First-principles data

1. TiPt₄, (001) thin film, about 14 Å thick (on the ordered crystal's own axes): LDA DOS near E_F (about ±0.2 eV) 0.892 states/eV per atom
2. MgS [Cm]: PBEsol hole effective mass (harmonic mean over directions) 0.714 mₑ
3. Sc₅AuAl₄(101) [P4/mmm], 9.9 Å film: r2SCAN DOS near E_F (about ±0.2 eV) 0.717 states/eV per atom
4. Hf₄ZrCN₄ [I4mm], neutral vacancy on the C sublattice (V_{C}), 50-atom cell: r²SCAN+SOC DOS near E_F (about ±0.4 eV) 0.275 states/eV per atom
5. M'-LuTaO4 [P2/c], Ce substituting for Lu, 1 in 4: PBEsol total magnetic moment per cell 1 Bohr magnetons, largest atomic spin magnetic moment 0.810 Bohr magnetons
6. ZrCrAlC [P-6m2]: MACE-MPA-0 (machine-learned potential) E_form -0.31 eV atom⁻¹
7. GeSi₇ [C2/m], P-for-Ge substitution (P_{Ge}), 1 in 6: HSE06 (remark: doubtful: the cells may differ in a second way, such as a distortion that only some of them made, so their differences needn't come from the stated change) calculated widest band gap in the vicinity of the Fermi level 0.901 eV
8. Fe₂Co [P-3m1]: MEAM (force field) Hill-averaged shear modulus G_H 76.62 GPa, Hill Young's modulus E_H 203.5 GPa, c11 355.8 GPa, c12 138.8 GPa, c13 108.2 GPa, c33 352.2 GPa
9. ZnBi₂O₄(010) [C2/m], 5.1 Å film: PBEsol valence band maximum below the vacuum level 5.00 eV
10. MnCr₂S₄ [P-1], neutral vacancy on the S sublattice (V_{S}) (4-fold site), 28-atom cell, from the pure elements: r2SCAN (remark: doubtful: it includes the strain energy of another functional's geometry) E_form 2.81 eV
11. Mn3V3Si2 [Pn-3m]: MACE-MPA-0 (machine-learned potential) atomic volume 11.7 A^3/atom
12. CaCu₄Zn₂(101) [I4/mmm], 11.7 Å film: PBEsol γ_surf 1.42 J m⁻²